As4 Si3 Te3 [#160] / r²SCAN+rVV10 / volume 34 A^3/atom
Mg3Ag [Pm-3n] / r2SCAN / formation energy from the elements 0.0 eV atom⁻¹
Ni1 O3 Tl1 [#146] / r2SCAN / calculated band-gap energy 0.8 eV
NaV2O4 [Ama2] / r²SCAN+U / magnetic moment 0.0 Bohr magnetons per atom
Hg3 S2 [#154] / HSE06+D3 / formation energy from the elements -0.2 eV atom⁻¹
Ba1 O7 Sr2 Ti2 [#139], non-spin-polarized / r2SCAN / calculated smallest direct gap 2.47 eV
Tl2C15F2 [P1] / r²SCAN+rVV10 / shear modulus G 70 GPa / Young's modulus E 171 GPa
OsReO6 [Fm-3m] / r2SCAN / largest atomic magnetic moment 0.42 Bohr magnetons / magnetic polarization J 0.00 T / modulus of the electron spin polarization P(E_F) 0.0 % / energy advantage of parallel spin alignment over the best alternative arrangement -18 meV per magnetic atom
Ba4 H1 I1 O8 [#38] / r²SCAN+rVV10 / volume 16 A^3/atom
K1 Rb2 Te4 Tl1 [#6] / HSE06 / calculated band-gap energy 1.4 eV
Pt1 W3 [#194] / r2SCAN / formation energy from the elements 0.1 eV atom⁻¹
F3 Y1 [#194] / r2SCAN / calculated smallest direct gap 8.35 eV
Ga2 Ge1 O5 [#58] / r²SCAN+rVV10, harmonic / lowest Γ-point optical phonon frequency (r2SCAN, negative if imaginary) -31 cm-1 / highest Γ-point phonon frequency without LO-TO splitting (r2SCAN) 952 cm-1 / lowest phonon frequency at cell-doubling wave vectors from r2SCAN (negative values denote imaginary modes) 38 cm-1 / r2SCAN most negative phonon frequency (0 if no imaginary modes) -31 cm-1 / phonon cutoff frequency from r2SCAN 952 cm-1
cubic CsK₂Sb / HSEsol / magnetic moment 0.0 Bohr magnetons per atom
Co2 Mn1 N1 Pd1 [#123] / PBE / volume 11 A^3/atom
F1 K2 Mn1 P1 [#129] / r2SCAN / volume 22 A^3/atom